First-principles data

Q: What does r2SCAN on r2SCAN+rVV10 geometries give for intact adsorbed COS on (111) surface of iridium with 25% of its fcc hollows occupied by oxygen in a 2×2 superstructure (coverage 0.98 per nm²) (remark: at best metastable, as a reacted form is lower)?
A: The work function with the adsorbate is 6.05 eV.